The recoil ejection of AlBr from the surface of initially clean Al(110) surface with Br at a coverage of 4.4 × 10¹⁴ cm⁻² (outward-normal kick to the whole AlBr group incl. shared ligands, 7 Al-Al and 1 Br-Al bonds to the surface, Al 2.40 Å below the highest atom, 0.90 nm² cell, 0 K, single trajectory at 2.917 eV recoil) was studied in r2SCAN molecular dynamics, where its AlBr kinetic energy perpendicular to the surface at 23.44 fs equals 2.45 eV, its AlBr kinetic energy perpendicular to the surface at 50.71 fs equals 1.77 eV, its AlBr kinetic energy perpendicular to the surface at 77.98 fs equals 1.32 eV, its AlBr kinetic energy perpendicular to the surface at 116.94 fs equals 0.89 eV, its AlBr kinetic energy perpendicular to the surface at 159.8 fs equals 0.59 eV and its AlBr kinetic energy perpendicular to the surface at 210.44 fs equals 0.39 eV.